Calculations on the point defect Hg_Al in VAl12 [Im-3] (1 of 24 replaced) with PET-OMat-S (machine-learned potential) yield a substitution energy of 0.79 eV.
Calculations on the point defect Ta_Sr in SrHgPb [Cmc21] (1 of 8 replaced) with r2SCAN yield a substitution energy of 5.19 eV.
With r2SCAN, we obtain for Si substituting for Al in CaAu8Al4 [C2/m] (1 in 8) a substitution energy of 1.30 eV.
Calculations on the point defect Hg_Al in ZrAgAl [P63/mmc] (1 of 12 replaced) with r2SCAN yield a substitution energy of 0.58 eV.